- Sr4IrRuO8 (Cmmm): PBEsol (remark: doubtful: the cell and its end members may not have kept one structure) mixing energy relative to Sr2RuO4 and Sr2IrO4 in the I4/mmm structure -2.449 meV per atom